First-principles data

We ran DFT-r2SCAN on the (221) surface of Sc3Ni8Zn3Al2 (Pm-3m) (nonmagnetic calculation) and found that its specific surface energy is 1.80 J/m².
We ran DFT-r2SCAN on Cd2Os2O7 (Fd-3m) and found that its average volume per atom is 12.1 A^3/atom.